Compound & Space group & Case & Method & Remark & Result \\
\hline
In$_6$GaBi & P4/mmm, #123 & neutral bismuth on the gallium site, 32-atom cell, from the pure elements & PBEsol & doubtful & formation energy 0.25 eV \\
pyrite-type PbO2 & Pa-3 & Ir substituting for Pb, 1 in 8 & HSE06 & doubtful: the moment doesn't fit the electron count, so bands are partly filled on this k-mesh & calculated HOMO-LUMO energy gap ΔE$_{HL}$ 0.000 eV; M$_{tot}$ per cell 1.25 μ_B; max. atomic spin moment m$_s$ 0.783 μ_B \\